Simulation summary

formula	space group	system	method	result
cubic STO	No. 221	under uniaxial strain of +3% in the [001] direction	PBEsol	strain energy E$_s$ 8.871 meV atom⁻¹; longitudinal stress in uniaxial tension (+) or compression (−) 7.892 GPa
cubic Ga$_4$SbAs$_3$	No. 215	under uniaxial strain of -3% in the [110] direction	GFN1-xTB (tight binding)	strain energy E$_s$ 5.543 meV atom⁻¹; longitudinal stress in uniaxial tension (+) or compression (−) -2.420 GPa
spinel CdY$_2$Se$_4$	No. 227	applied [110]–[001] shear of +1.5%	CHGNet 0.3.0 (machine-learned potential)	strain energy E$_s$ 0.177 meV atom⁻¹; τ 0.124 GPa
Sb2SSeI2	P21/m	-2.4% uniaxial strain along [001]	PET-MAD-S 1.6+D3(BJ) (machine-learned potential)	strain energy E$_s$ 1.147 meV atom⁻¹; longitudinal stress in uniaxial tension (+) or compression (−) -0.515 GPa
δ′-NbN	P63/mmc	+2% biaxial strain in the (0001) plane	PET-OMat-S (machine-learned potential)	strain energy E$_s$ 17.10 meV atom⁻¹; mean in-plane normal stress in the tension-positive convention 12.12 GPa
tetragonal InAlP$_2$	No. 115	under uniaxial strain of +1% in the [001] direction	SevenNet-0 (machine-learned potential)	strain energy E$_s$ 0.483 meV atom⁻¹; longitudinal stress in uniaxial tension (+) or compression (−) 0.663 GPa
rhombohedral HgZnSeTe	No. 160	under uniaxial strain of +2% in the [11-20] direction	vdW-DF-cx	strain energy E$_s$ 1.436 meV atom⁻¹; longitudinal stress in uniaxial tension (+) or compression (−) 0.790 GPa
rhombohedral CdZnSn$_2$O$_6$	No. 146	biaxially strained by +1% in the (10-10) plane	MACE-MPA-0+D3(BJ) (machine-learned potential)	strain energy E$_s$ 1.541 meV atom⁻¹; mean in-plane normal stress in the tension-positive convention 1.949 GPa